First-principles data

Q: What does DFT-r2SCAN give for the self-trapped-hole peroxide state (q = +2) in amorphous InGaZnO$_{4}$ (charge +2, as a peroxide ion, with O bonded to Zn at 2.03 Å, Zn at 2.28 Å, In at 2.65 Å, and O bonded to Ga at 2.08 Å, Zn at 2.10 Å, In at 2.21 Å) (remark: a learned potential made the glass; the holes would rather be in the valence band)?
A: The oxygen–oxygen bond length is 1.491 Å, the highest harmonic vibrational frequency of the defect atoms (host fixed) is 849 cm⁻¹ and the mean q$_{Bader}$ of that O is -0.71 e.

Q: What does transition-state theory on ωB97M-V//r2SCAN+rVV10 give for H2 adsorbed on amorphous SiO2 with 4.1 OH per nm², carrying the product of O-H* + Mo(PhEt)2 → O-Mo(PhEt)(PhEt·H)* (surface cell area 1.45 nm², p = 10 Pa) (remark: not checked against measurements; one patch of a glass that a learned potential made; the precursor's own reaction is doubtful; the slab has a lower form)?
A: The log10 of the equilibrium fractional coverage by the intact molecule at 250 °C, ignoring reactions is -7.6.